Simulation summary

| formula | space group | case | functional | remark | result |
|---|---|---|---|---|---|
| CuInSb | Fmmm | - | DFT (PBEsol) | - | mean atomic volume 20 A^3/atom |
| Sr2ZnCdO2Se2 | Cm | on the lattice of Sr2ZnCdO2Te2 | DFT (r2SCAN) | - | min. optical phonon freq. at Γ (imag. as negative) 50.92 1/cm; mean electronic dielectric constant ε∞ 4.637; mean long-wavelength refractive index 2.153 |
| CaCr2As2 | P-3m1 | - | MS-B86bl | not the ground state | heat of formation -0.5 eV per atom |
| Na2MgZnAs2 | P-4m2 | - | DFT (PBEsol) | - | mean atomic volume 21 A^3/atom |
| Cs2ThAu2Se4 | C2/m | - | DFT (PBEsol) | - | heat of formation -1.1 eV per atom |
| Pd2Ni3In3 | P-62m | - | PBEsol+SOC | - | calculated bandgap energy 0.0 eV |
| Au3Cu5 | Cmmm | - | DFT (r2SCAN) | without LO-TO splitting | highest phonon wavenumber at q = 0 (without LO–TO splitting) 205 1/cm |
| MgCd3S4 | P3m1 | +3% uniaxial strain along [0001] | HSEsol | - | calculated min. direct gap 2.344 eV; energy relative to the unstrained structure 4.714 meV/atom; σ (uniaxial, tension positive) 2.160 GPa |
| Cd3Hg3Se2Te4 | C222 | - | hybrid DFT (HSE06) | - | calculated bandgap energy 0.6 eV |
| VWRhNi | Pmmm | on the lattice of VWRhPt | HSE12 | - | calculated bandgap energy 0.0 eV |
| CaSiPAs | I212121 | - | DFT (PBEsol) | - | heat of formation -0.6 eV per atom |
| NbTi3C2N2 | I4/mmm | - | PET-OMAD-S (machine-learned potential) | - | bulk modulus 250 GPa |